At the r2SCAN+rVV10 shifted to the HSE06 gap level, C13H13Cl2CuN3OS (space group P-1) shows a refractive index at 589 nm for light polarized at 41° to b of 1.66, a n(589 nm) for E ⊥ bc of 1.97 and a refractive index at 589 nm at 39° to the c axis of 2.08.
According to r2SCAN meta-GGA, SrAgSi₃ (space group I4mm) has an electric field gradient V_zz at Sr of 1.33 ×10²¹ V/m², an EFG asymmetry parameter η at the Sr site of 0.00, a Sr quadrupolar coupling magnitude of 9.81 MHz, a highest Sr NQR frequency of 1.64 MHz, an electric field gradient V_zz at Ag of -3.73 ×10²¹ V/m² and an EFG asymmetry parameter η at the Ag site of 0.00.